Ba4MgGe2N6 (Fddd) | Meep, on r2SCAN with the gap of HSE06 | wire-grid extinction ratio at 193 nm: 41.3 dB | wire-grid transmittance at 193 nm: 27 %
Ga4Al5BiSb6As2 (P1) | DFT-r2SCAN | net magnetic moment: 0.00 μB/atom